First-principles data

According to DFT-PBEsol, W substituting for Mg in Mg3N2 (Ia-3) (1 in 24) has a total magnetization of the cell of 1.926 μB and a maximum atom-resolved spin moment of 0.688 μB.

According to DFT (LDA), Sb replacing Zn in melilite-type Sr2ZnSi2O7 (1/4 substitution) has a total magnetization of the cell of 1 μB and a maximum atom-resolved spin moment of 0.588 μB.

At the DFT-r2SCAN level, a neutral vacancy on the Cs sublattice in CsTaP2O8 (C2/m, #12) (48-atom supercell) (remark: doubtful) shows a total magnetization of the cell of 1 μB.

According to DFT-r2SCAN, a neutral vacancy on the Sr sublattice (site 3 of 3) in Sr6Sn2O (P21/c, #14) (36-atom supercell) (remark: doubtful) has a total magnetization of the cell of 2 μB.

At the r2SCAN+rVV10 level, Mg replacing Li in LiO (C2/m, #12) (1/24 substitution) shows a total magnetization of the cell of 1 μB and a maximum atom-resolved spin moment of 0.470 μB.

At the r2SCAN+D3(BJ) level, Se replacing I in ICl (Cmcm, #63) (1/16 substitution) shows a total magnetization of the cell of 1 μB and a maximum atom-resolved spin moment of 0.534 μB.

According to DFT-PBEsol, a neutral vacancy on the In sublattice (site 2 of 3) in In6GaP7 (P1, #1) (28-atom supercell) (remark: doubtful) has a total magnetization of the cell of 0.178 μB and a maximum atom-resolved spin moment of 0.067 μB.

At the HLE17 level, a neutral vacancy on the Mg sublattice (site 1 of 3) in Mg3Ga2O6 (R3m, #160) (33-atom supercell) shows a total magnetization of the cell of 2 μB and a maximum atom-resolved spin moment of 0.621 μB.